DFT results

When the interface between MoSi$_{2}$ and Si(111), with Te segregation is calculated with r²SCAN, the specific interfacial energy is 1.74 J/m2. We ran r²SCAN+rVV10 with HSE06 band edges on a Pnma GdGaO$_{3}$(100)/Fm$\bar{3}$m CeO$_{2}$(110) stack (remark: 4f levels left out) and found that its VBO (GdGaO$_{3}$ − CeO$_{2}$) is -1.20 eV and its CBO (GdGaO$_{3}$ − CeO$_{2}$) is 1.15 eV.